First-principles data

zinc-blende CdTe, Pd incorporated on the Cd sublattice, N↑ − N↓ equivalent to 3 μB at q = +1 and 2 μB at q = 0 by r²SCAN (remark: from an extrapolated curve; such barriers missed their lab check, and real ones can be far lower) => classical barrier to electron trapping by the defect in charge state +1, from configuration-coordinate curves 1.06 eV
alpha-quartz SiO2, B incorporated on the Si sublattice complexed with S incorporated on the O sublattice, charge 0, spin 1/2, about C1 symmetry, nucleus: S with 1 Si at 2.09 Å, part of the defect and with the most spin by r2SCAN on HSE06 geometries (remark: the isotropic part lacks core polarization) => A_iso(³³S) 39.8 MHz, dipolar part T of the ³³S hyperfine tensor (A∥ = A_iso + 2T) 81.4 MHz
Ru in P63/mmc, Si-F complex (substitutional Si and off-center substitutional F on two Ru sites), separated by 2.38 Å, their lattice sites by 2.65 Å, no host atom adjacent to both, 2 Ru around F, 96-site supercell by r²SCAN => shortest fluorine-ruthenium distance 2.12 Å, off-centre shift of fluorine relative to its lattice site 0.75 Å
GaAs(110), with one OH on each top Ga and one H on each top As, reaction O-H* + SiH3(NiPr2) → O-SiH3* + HNiPr2 (first ligand exchange), 1.35 nm² cell by transition-state theory on HSE06-D3(BJ)//r2SCAN+rVV10 (remark: r2SCAN+rVV10 missed its lab check on barriers) => lg(k/s⁻¹), adsorbed state → TS, at 100 °C 4.0, lg(k/s⁻¹), adsorbed state → TS, at 200 °C 5.8, lg(k/s⁻¹), adsorbed state → TS, at 300 °C 7.0, lg(k/s⁻¹), adsorbed state → TS, at 400 °C 7.8
monoclinic HfO2(001) between TaN(001) electrodes, Hf atom (bonded to 5 O at 1.98 to 2.68 Å and 1 N at 2.10 Å; 2.6 Å from the defect's centre; 2.5 Å into the monoclinic HfO2(001) from the electrode's outer plane) at an O vacancy (1.9 Å into the monoclinic HfO2(001) from the electrode's outer plane) in a stack by r2SCAN ΔSCF (remark: atoms' shifts narrowly missed their lab check; one small model of the interface; the stack has a lower, rebuilt form; atoms move off their sites; a final state screened by an electron from the metal, up to 1 eV under the poorly screened one; the oxide's binding energies are probably too high) => ΔEB(Hf 4f) relative to HfF4 vapor (solid referred to the Fermi level, vapor to the vacuum level) -9.40 eV
NO on the 2×1 Si(100) surface, each dimer half NH2- and half H-terminated, with the NH2 ends all on one side of the row, coverage 0.85 per nm², reacted: its N on 2 Si, inserted into a surface bond, and in the surface 1 Si-Si bond opened by r2SCAN+rVV10 (remark: not checked against measurements; other products may be lower) => reaction energy for chemisorption from the gas, with reaction at the surface (negative = exothermic) -1.85 eV
OH/H-terminated Si0.5Ge0.5(100) (OH on Si and H on Ge in each dimer, alternating sides of the row), etch step (*GeH)(*Si)2Si(OH) + HF(g) + HF(g) → (*GeH)(*Si)2SiF + HF(g) + H2O(g) (HF replacing OH, with a second HF as the proton's relay), Si site, nearest neighbors before the step: O 1.66 Å, Si 2.35 Å, Si 2.36 Å, Ge 2.47 Å, bond broken: 1.66 Å, cell area: 1.22 nm² by rev-vdW-DF2//r2SCAN+rVV10 (remark: r2SCAN+rVV10 missed its lab check on barriers; one random arrangement of the alloy) => activation barrier relative to the adsorbed reactants 0.86 eV, relative TS energy (separated reactants = 0) -0.53 eV, reverse barrier from the adsorbed products 0.62 eV, overall Ea (max. rise from any state to a later one, incl. desorption) 1.01 eV
monoclinic HfO2, S incorporated on the O sublattice complexed with an O vacancy defect, first O site 3-coordinate by Hf, mean 2.08 Å, second O site 3-coordinate by Hf, mean 2.08 Å, spin-only moments 0 μB (charge +2) and 1 μB (charge +1), charge +1 in a higher-lying local minimum by HISS (remark: it has rearranged away from the named sites; the host also self-traps holes; such values missed their lab check) => vertical emission energy for radiative hole capture at charge state +1 3.72 eV, E_abs for hole photoemission to the valence band from q = +2 (vertical) 6.08 eV
monoclinic ZrO2, Cl incorporated on the O sublattice, oxygen site having 3 zirconium neighbours, mean distance 2.09 Å, excess of spin-up over spin-down worth 0 μB at charge +1 and 1 μB at charge 0 by HISS (remark: from an extrapolated curve; such barriers missed their lab check, and real ones can be far lower) => classical barrier to electron trapping by the defect in charge state +1, from configuration-coordinate curves 0.02 eV, Marcus barrier for conduction-band electron capture by the +1 charge state 0.03 eV
ordered Hf0.5Zr0.5O2 in Pc, Ti incorporated on the Hf sublattice complexed with the H interstitial, polar orthorhombic phase, Hf and Zr in alternate (001) planes, charge +1, atom: Hf with 7 O at 2.02 to 2.29 Å, 2.7 Å from the defect by r²SCAN => net Bader charge on Hf in the ground state 2.65 e, change in Hf Bader charge relative to the perfect crystal -0.01 e
F out-diffusion at the Ru/Si-terminated CsCl-type RuSi(110) surface, the most weakly bound atom of an adsorbed layer of 5.5 F atoms/nm² (4 per cell), with the others left on the surface, from its most stable site 2.15 to 4.3 Å deep to that on the surface by rev-vdW-DF2 (remark: not checked against measurements; a host atom moved far off its site; metastable, as a structure with a displaced host atom lies lower; a lower route may have been missed; the saddle leads to a state with a displaced host atom; the saddle leads to a state with another adatom moved; not the effective barrier, as the route passes a lower minimum that would trap the atom) => ETS − EIS without zero-point energy 0.26 eV
ordered GeSe0.25S0.75 in P-1, As incorporated on the S sublattice, ordered compound, not a random alloy, Wyckoff site 2i, 3 × Ge at d_avg = 2.44 Å by r2SCAN+rVV10 => nearest-neighbour As–Se distance, charge state +1 2.53 Å, displacement of As from the lattice site in charge state +1 0.60 Å, nearest-neighbour As–Ge distance, charge state -1 2.51 Å, displacement of As from the lattice site in charge state -1 0.20 Å
reaction Al(CH3)2Cl* → Al(CH3)Cl* + CH3* on Al-terminated RuAl(100) precovered with 1.9 PF3 per nm², surface cell area 1.07 nm² by rev-vdW-DF2 (remark: this method missed its lab check on clean surfaces' barriers; an adsorbed state may be short-lived; the surface itself rearranges) => activation barrier relative to the adsorbed reactant 0.74 eV
Nb segregated at the Σ3 (112)[1-10] symmetric tilt grain boundary in fcc Cu, substitutional for Cu in the GB plane, 0.63 nm² per solute by r²SCAN (remark: this method missed its lab check) => segregation energy ΔE_seg from a bulk Cu substitutional site (negative if bound) -0.09 eV
Hf0.25Zr0.75O2:Al (Pca2₁, 12.5% cation-site substitution, 3.12% of O sites vacant for charge balance), unstressed, disorder represented by a single Zr21Hf7Al4O62 quasirandom cell by r2SCAN+rVV10 (remark: a more distorted form of the stress-free polar phase is lower) => Z*(Al), mean 3.33 e, Z*(Zr), mean 5.23 e, Z*(Hf), mean 5.19 e, Z*(O), mean -2.57 e
vapor-phase conversion of Hf(CH3)I3 and Al(CH3)3 into Hf(CH3)2I2 and Al(CH3)2I by exchange of ligands by PW6B95-D3(BJ)//ωB97X-D3(BJ) (remark: not checked against measurements) => ΔH of reaction at 298 K 24.6 kJ mol⁻¹